rock-salt GaN co-doped with 25 at.% Zn and 12.5 at.% Nb (cation basis) (zero stress, one Ga30Zn12Nb6N48 special quasirandom structure (SQS)) was studied in HSE06 on r²SCAN+rVV10 geometries (remark: the same calculation in r2SCAN+rVV10 missed its lab check), where its energy relative to the wurtzite phase equals 636.8 meV per formula unit.
Within DLPNO-CCSD(T)/CBS//B3LYP-D4 plus ωB97M-V/SMD solvation, the aqueous reaction H2O + H16Si10 (SMILES [SiH2]1[SiH]2[SiH2][SiH]3[SiH2][SiH]1[SiH2][SiH]([SiH2]2)[SiH2]3) → H16OSi10 (SMILES O[SiH]1[SiH]2[SiH2][SiH]3[SiH2][SiH]([SiH2]2)[SiH2][SiH]1[SiH2]3) + H2 (in pure water, 1 M undissociated molecules, continuum solvation only) (remark: checked against only a few measurements) is found to have a Gibbs energy of reaction at 25 °C of -41.1 kJ/mol.